DFT results

Task: estimate the r2SCAN+rVV10 result for the band of the antisymmetric C-H stretch of CH3 bonded to Ru and Si (2 modes per cell) at the reacting site after the step SiHMe3 → SiMe3* + H* on uncovered (0001) face of ruthenium (lateral cell size 1.0 nm²) (remark: the product may have lower forms).
Answer: d_avg of the bonds involved in the stretching mode 1.094 Å and longitudinal interatomic force constant (Cartesian IFC) of the bond 30.3 eV/Å²

Task: estimate the r2SCAN molecular dynamics result for the recoil ejection of HfF2 from the surface of fluorinated monoclinic HfO2(-111), with 18.3 F per nm², then modified (O replaced by 2 F: 2.3 per nm²) (10.04 eV recoil of HfF2 as a whole along the outward surface normal, 5 Hf-F bonds to the surface, Hf 1.52 Å below the highest atom, 1.31 nm² cell, 0 K, single trajectory, departing fragment = kicked atoms plus any ligands still attached, minus any atoms that broke away) (remark: may be off, as the trajectory didn't conserve energy well).
Answer: sphere-integrated spin magnetization of the escaping fragment at 20.04 fs 0.00 Bohr magnetons, sphere-integrated spin magnetization of the escaping fragment at 38.04 fs 0.00 Bohr magnetons, sphere-integrated spin magnetization of the escaping fragment at 59.04 fs 0.00 Bohr magnetons, sphere-integrated spin magnetization of the escaping fragment at 89.04 fs 0.00 Bohr magnetons, sphere-integrated spin magnetization of the escaping fragment at 130.93 fs 0.00 Bohr magnetons and sphere-integrated spin magnetization of the escaping fragment at 177.77 fs 0.00 Bohr magnetons

Q: What does rev-vdW-DF2//r2SCAN+rVV10 give for initially bare tetragonal SrTiO3(001), TiO2-ended, after replacing 2.5 O per nm² by 2 Br each (1.21 nm² cell) (remark: a rebuilt layer, which a real surface needn't reach)?
A: The vacuum potential energy step change from the unmodified surface, relative to the deep-slab potential is 1.32 eV.

Q: What does HSE06 ΔSCF on r2SCAN+rVV10 geometries give for an O atom (in H2IO3Si; bonded to H and O; accepting an H bond from O, donating an H bond to O) of the adsorbed product of the step O-SiH2I* + O3 → O-SiHI(OOOH)* (earlier: SiH2I2 binds at O-H and loses I as HI) on hydroxylated α-cristobalite SiO2(101) (single silanols, 4.9 OH/nm²) (coverage = 0.61/nm2) (remark: not checked against measurements; the product may have lower forms)?
A: The ΔBE(O 1s) vs. O bonded to O in O3(g) is -1.90 eV.

Task: estimate the DD-PBE0 on HSE06 geometries result for a missing Ga atom neighboring As-site Se in GaAs (charge -1, spin 1/2, about Cs symmetry, nucleus: As with 4 Ga at 2.45 to 2.47 Å, 4.15 Å from the atom with the most spin, mean of 2 alike) (remark: probably depends on the cell's size; rough, as it's sensitive to the k-mesh).
Answer: ⁷⁵As nuclear quadrupole coupling constant -5.56 MHz

Task: estimate the HISS result for an O vacancy near the interface of nitrided SiO2 on the polar faces of 4H-SiC (2.1 Å into the amorphous SiO2 from interface 1, the Si face, (0001), of 4H-SiC against nitrided SiO2, total charge 0, reaction: Si-Si + H2O → Si-OH + H-Si) (remark: one path at one site in one model; not checked against measurements).
Answer: relative energy of the initial state (zero: separated neutral site and H2O gas molecule) -0.36 eV, TS energy referenced to the separated reactants, neutral site and gas-phase H2O 0.48 eV and FS energy referenced to the separated reactants, neutral site and gas-phase H2O -2.45 eV

Q: What does rev-vdW-DF2 give for the sublimation 1/3 Ag3(C5BrF6N2)3(s) → AgBrC5F6N2(g) (C5BrF6N2 has SMILES FC(F)(F)c1n[n-]c(C(F)(F)F)c1Br) (molecular solid, Pbca (No. 61), 8 formula units per unit cell) (remark: this method missed its lab check on differences between like compounds; this functional's sublimation energies depend on the pseudopotentials)?
A: The energy of sublimation in the static-lattice approximation is 255.0 kJ mol⁻¹ and the sublimation enthalpy at 298 K, estimated as the static lattice energy magnitude minus 2RT is 250.0 kJ mol⁻¹.

Task: estimate the HISS result for an O vacancy with added N near the interface of amorphous HfO2 on amorphous InGa3Zn2O8 (0.7 Å into the amorphous InGa3Zn2O8 from interface 1) (remark: one site in one model; the glass itself may hold the carrier; includes a wider rearrangement of the stack; an unsure charge correction; the same calculation in HSE06 missed its lab check).
Answer: E(+5/+3) − EV, with EV of amorphous InGa3Zn2O8 2.86 eV

Q: What does DFT-HSE06 give for a missing C atom neighboring Si-site Ga in 4H-SiC (4H polytype, charge 0, spin 1/2, on the hexagonal site of Si and the quasi-cubic site of C, about Cs symmetry, nucleus: Si with 4 C at 1.88 to 1.91 Å, 3.05 Å from the atom with the most spin)?
A: The net unpaired spin inside the atomic Voronoi polyhedron is 0.015 electrons, the atomic s spin population ρs (PAW sphere) is 0.002 electrons, the local p-channel spin population (PAW-sphere projection) is 0.007 electrons and the d-orbital spin population in the atom's PAW sphere is 0.001 electrons.

Q: What does r2SCAN-D4/SMD//B3LYP-D4 with 12 explicit outer waters give for [Ta(C2H3O2)(OH)5]⁻ = [TaO(C2H3O2)(OH)4]²⁻ + H⁺ (aqueous) (ligand, in any protonation state: acetate) (remark: the same calculation in ωB97M-V/SMD missed its lab check; the method's mean absolute error on like measurements is 2.6 log units)?
A: The acid dissociation constant (pKa) at 25 °C is 7.5.

Q: What does r2SCAN+rVV10 give for (0001)-oriented β-phase Si3N4 with surface densities of 6.0 F/nm² and 6.0 NH/nm², onto which 5.3 HF/nm² have then adsorbed (lateral cell area of 1.50 nm²) (remark: a rebuilt layer, which a real surface needn't reach; from a provisional projection)?
A: The ⟨ICOHP⟩ of intact Si–N back bonds before modification (lifted surface Si bearing 2 added F) is -8.20 eV and the ICOHP on the modified surface averaged over the intact backbonds to N neighbors of a raised surface Si bearing 2 added F is -8.80 eV.

Q: What does PBE0-D3(BJ)/SMD//B3LYP-D4 give for the reaction of the OH⁻ anion with SiF3–NHCH3 (model compound for SiCN) that cleaves the Si–N linkage in water (associative pathway, second alternative to the lowest one located, 3 additional explicit waters, etchant concentration 1 mol/L) (remark: this method missed its lab check; ωB97M-V's Si-N barriers are far below those from measured etch rates)?
A: The ΔG‡ at 25 °C (maximum rise in G from the reactants or any prior minimum) is 41.3 kJ mol⁻¹.

Task: estimate the r2SCAN+rVV10 result for SiH3(NMe2) adsorbed on Pt(111), with a quarter layer of O in fcc hollows (2×2) (intact molecule, surface coverage 0.94 nm^-2) (remark: not checked against measurements; at best metastable, as a reacted form is lower in r2SCAN+rVV10).
Answer: adsorption energy (negative if bound) -1.22 eV

Task: estimate the r2SCAN ΔSCF on r2SCAN+rVV10 geometries result for an N atom (bonded to H, N and C) of intact adsorbed benzotriazole on surface-hydroxylated anatase TiO2(001) (4.7 OH_t/nm²) (coverage = 0.78/nm2) (remark: its lab check passed, but had no case like this; the real surface's full reconstruction is left out).
Answer: BE(N 1s) relative to E_vac of the surface prior to adsorption (single-line experimental calibration) 406.78 eV

Task: estimate the PBEsol on HSE06 geometries result for Cd on Ga's site next to In on Ga's site in wurtzite GaN in P63mc (charge 0, spin 1/2, about Cs symmetry, nucleus: Ga with 4 N at 1.93 to 1.95 Å, 1.95 Å from the atom with the most spin, mean of 2 alike).
Answer: e²qQ/h for ⁶⁹Ga 10.1 MHz and net unpaired spin inside the atomic Voronoi polyhedron 0.000 electrons

Task: estimate the r2SCAN on HSE06 geometries result for Zr-site Si neighboring Zr-site Hf in monoclinic ZrO2 in P2_1/c (charge -1, spin 1/2, about C1 symmetry, nucleus: O with 1 Si at 1.66 Å, 1 Hf at 2.12 Å and 1 Zr at 2.22 Å, 1.66 Å from the atom with the most spin).
Answer: ¹⁷O quadrupole coupling constant -3.13 MHz and net unpaired spin inside the atomic Voronoi polyhedron 0.052 electrons

Q: What does r2SCAN+rVV10//rev-vdW-DF2 give for the reaction (CH3)2NNH2* → N(CH3)2* + NH2* on Ir(111) precovered with 1.9 hfac per nm² (1.61 nm² cell, hfac: hexafluoroacetylacetonate) (remark: the same calculation in rev-vdW-DF2 missed its lab check on clean surfaces' barriers; the clean surface's cell may differ in width)?
A: The TS energy shift, covered minus clean surface, gas-referenced is -0.25 eV.

Task: estimate the r2SCAN with a full core hole result for an O atom (of a hydroxyl; neighbours Zn at 1.99 Å (which has 4 O), Zn at 2.09 Å (4 O), Zn at 2.10 Å (4 O); H at 0.968 Å; 0.97 Å from the defect) at interstitial H (charge +1; as a hydroxyl; nearest metals Zn at 2.4 Å, Zn at 2.6 Å, Zn at 2.6 Å, Zn at 3.0 Å and Ga at 3.0 Å) in gallium zinc oxide (amorphous, 1 Ga per 5 Zn) (remark: such values missed their lab check; a learned potential made the glass).
Answer: ΔE_onset (O K-edge XAS, relative to the same atom without the defect) 1.63 eV and shift of the intensity-weighted mean energy of the O K-edge absorption vs. the same atom with the defect absent 0.61 eV

Task: estimate the HISS result for interstitial H neighboring O-site N in ZnGaInO4 in P2/m (cations ordered, O site, first shell of 2 Ga + 2 Zn with mean distance 2.03 Å, m_tot = 1 μB at q = +1 and 0 μB at q = 0, metastable (not lowest-energy) state at q = 0) (remark: one charge is never the lowest (negative U); the pair isn't bound at some charges; such barriers missed their lab check, and real ones can be far lower).
Answer: ΔEb for electron capture, q = +1 (classical, from potential energy curves along the configuration coordinate) 0.07 eV, Marcus barrier height for electron trapping at the defect with charge +1 0.06 eV, Eb,p (classical, CC diagram, q = 0 before capture) 0.22 eV and Marcus barrier height for hole trapping at the defect with charge 0 0.07 eV

Q: What does PBEsol on r2SCAN geometries give for Na diffusing by the vacancy mechanism in AlTa2C in P6_3/mmc (replacing aluminum, with an aluminum-site vacancy as its partner) (remark: the same calculation in r2SCAN missed its lab check; diffusion in real samples may be far faster)?
A: The activation energy of diffusion with equilibrium vacancies, referenced to bulk Al is 3.96 eV.

Q: What does DFT-HSE06 give for extra O atom at an interstitial site near the amorphous ZrO2/amorphous SiO2 interface (distance to interface 1 = 0.6 Å, in a-ZrO2, CN(O) = 2 at q = +2, CN(Si) = 2 and CN(Zr) = 1 at q = -2) (remark: one site in one model; a metastable level; includes a wider rearrangement of the stack; the defect moves or rebonds away from this site; not converged with the cell's size; an unsure charge correction; its depth differs with its charge; this method missed its lab check; includes rebonding)?
A: The vertical defect level above the valence band edge of amorphous ZrO2, charge state -1 to -2 is 3.39 eV, the structural relaxation energy after vertical charging, q = -1 to q = -2 is 2.55 eV and the total mass-weighted displacement, -1/-2 is 17.3 amu^½ Å.

Q: What does DFT-r2SCAN give for F on O's site next to Ga on Al's site in alpha-Al2O3 in R-3c (in its lowest form at each charge) (remark: not checked against measurements)?
A: The relaxation volume for q = +1, EF at the VBM is 4.4 Å^3, the relaxation volume ΔV_rel of the +1 charge state, Fermi energy at the conduction band edge is 12.4 Å^3, the ∂E^f/∂ε_biax, (001) plane, tensile ε > 0, q = +1, EF = VBM is -34 meV/%, the strain derivative of the defect formation energy for uniaxial stress along [100] (tensile strain positive), charge state +1, EF at the VBM, minimum over defect orientations is -39 meV/% and the upper limit over orientations of the formation energy vs. tensile strain slope, uniaxial stress along [100], charge +1, Fermi energy at the valence band edge is 2 meV/%.

Task: estimate the RPBE//rev-vdW-DF2 result for adsorbed MoI4 on Mo(110) with preadsorbed CO at 10.7 per nm² (simulation cell of 1.12 nm² in the surface plane) (remark: the same calculation in rev-vdW-DF2 missed its lab check on clean surfaces; an adsorbed state may be short-lived; it may split as it lands; a ligand has nearly left the adsorbed molecule).
Answer: adsorption energy E_ads (negative = bound) 1.43 eV

Q: What does r2SCAN-D4/SMD//B3LYP-D4 with no outer waters give for the aqueous conversion of [Sn(SO4)2]²⁻ (distorted pyramidal, with the ion at the apex, singlet, ligand bound by 4 sulfuryl O) to [Sn(SO4)2(H2O)]²⁻ (seesaw, singlet, ligand bound by 3 sulfuryl O) (balanced by liquid water; ligand, in any protonation state: sulfate) (remark: not checked against measurements)?
A: The standard Gibbs energy change (ΔG°, 25 °C) is -1.6 kJ mol⁻¹.

Task: estimate the harmonic transition-state theory on RPBE//rev-vdW-DF2 result for the reaction Rh(acac)3* → Rh(acac)2* + acac* on Rh(111) precovered with 11.4 Al per nm² (1.57 nm² cell, acac: acetylacetonate) (remark: the surface itself rearranges; the layer has a lower arrangement that the search missed; the barrier may be far too high, as the path may not begin at the reactant's lowest pose; the search may have missed a lower arrangement of the layer; the path may rise further; only an estimate, as no saddle converged; may be too fast, as any rise to the separated fragments isn't counted; further bonds break past the saddle).
Answer: log₁₀ of the forward rate constant kf (s⁻¹) at 200 °C 4.2, log₁₀ of the forward rate constant kf (s⁻¹) at 300 °C 6.3 and log₁₀ of the forward rate constant kf (s⁻¹) at 400 °C 7.7

Task: estimate the DFT-r2SCAN result for an In atom (bonded to 6 O; 3.85 Å from the defect) at an O vacancy with one H 2.6 Å away (charge -1; as H on metal; the missing O was bonded to 2 In and 2 Zn; the metals nearest to the vacant site are Zn at 1.6 Å, In at 1.9 Å, In at 2.1 Å, Zn at 2.5 Å and Zn at 3.5 Å) in amorphous In-Ga-Zn-O (In:Ga:Zn = 2:1:1) (remark: such values missed their lab check, which had only other elements; a learned potential made the glass; metals trap two of the electrons, and in HSE06 such forms are almost never as stable as charge +1).
Answer: ¹¹⁵In NQCC (C_Q) -89 MHz and asymmetry parameter η of the electric field gradient tensor 0.48

Q: What does r2SCAN ΔSCF on r2SCAN+rVV10 geometries give for a surface Ta atom (bonded to 10 Ta, and to 2 Si of the adsorbate; 0.1 Å below the adsorbate-free surface's top heavy atom) beside reacted Si2Cl6 (split into ClSi (on Ta), 5 × Cl (on Ta) and Si (on Ta)) on bare Ta(110) (coverage 0.81 per nm²) (remark: its lab check passed, but had no case like this; other products may be lower)?
A: The BE(Ta 4f7/2) relative to the Fermi edge with single-line experimental calibration is 21.45 eV, the Ta 4f7/2 chemical shift referenced to the substrate's own Ta 4f7/2 line is -0.12 eV, the initial-state contribution to the Ta 4f7/2 core-level shift relative to the substrate peak is -0.21 eV and the final-state contribution to the Ta 4f7/2 core-level shift relative to the substrate peak is 0.09 eV.

Task: estimate the transition-state theory on RPBE with PBEsol's prefactor result for an isolated Ta adatom at a close-packed step edge of Nb(110) (remark: the same calculation in r2SCAN+rVV10 missed its lab check on barriers; the slab's magnetism may be an artefact).
Answer: hopping rate per path along the step edge, at its foot, at 25 °C 46000 s⁻¹, hopping rate per path along the step edge, at its foot, at 100 °C 1.5e+06 s⁻¹, hopping rate per path along the step edge, at its foot, at 250 °C 8.3e+07 s⁻¹ and hopping rate per path along the step edge, at its foot, at 400 °C 7.6e+08 s⁻¹

Task: estimate the r2SCAN with a full core hole result for an O atom (neighbours Zn at 1.91 Å (which has 4 O), Zn at 2.04 Å (5 O), In at 2.11 Å (5 O), In at 2.24 Å (6 O)) in amorphous In-Ga-Zn oxide (In:Ga:Zn = 3:1:1) (defect-free, quenched sample 8, 1 eV broadening, energy scale calibrated to ZnO's measured peak) (remark: not checked against measurements; a learned potential made the glass).
Answer: oxygen K-edge photoabsorption cross section at peak 1 of 3 1.04 Mb, σ_abs at O K-edge peak 2 of 3 0.62 Mb and absolute height of the 3rd of 3 oxygen K-edge absorption peaks 0.40 Mb

Task: estimate the LAK on r2SCAN geometries result for a Ga atom (bonded to 4 O; 3.09 Å from the defect) at interstitial H (charge -1; as H on metal; nearest metals Ga at 1.7 Å, Zn at 1.8 Å, Ga at 2.8 Å, Ga at 3.0 Å and Ga at 3.1 Å) in amorphous In-Ga-Zn-O (In:Ga:Zn = 1:4:1) (remark: such values missed their lab check; a learned potential made the glass; usually not the lowest form at this charge).
Answer: ⁷¹Ga C_Q 13.9 MHz

Q: What does HSE06 ΔSCF on r2SCAN+rVV10 geometries give for an F atom (bonded to Cl, and to Mg of the surface; one of 2 alike) of intact adsorbed ClF3 on bare MgO(100) (coverage 0.71 per nm²) (remark: its lab check passed, but had no case like this; at best metastable, as a reacted form is lower; less sure, as electrons probably drifted into a level that the hole pulls down)?
A: The BE(F 1s) relative to E_vac of the surface prior to adsorption (single-line experimental calibration) is 689.05 eV.

Q: What does ωB97X-D3(BJ) give for the transition state of the gas-phase reaction MoH2Cp2 + Si(OOH)(OSiH3)3 → MoH(OOSi(OSiH3)3)Cp2 + H2 (singlet path; second reactant: a molecular model of a hydroperoxide; surface modeled: silica) (remark: another of the model's groups binds in the highest saddle, which may lie too low)?
A: The modulus of the imaginary frequency ω‡ is 519 cm⁻¹, the length of the extra molybdenum-hydrogen bond connecting the two reaction partners is 2.46 Å, the Mayer bond order of the additional Mo–H bond between the two reactants is 0.17 and the Hirshfeld group charge Q of the atoms originating from the first reactant is 0.64 e.